Computed values

crystal; space group; theory; inverse range of the screening [Å⁻¹]
pyrostilpnite (Ag3S3Sb); -; a fit to the RPA's screening (on r2SCAN's bands); 1.29
Al2MgO4; Imma; a fit to the RPA's screening (on r2SCAN's bands); 1.48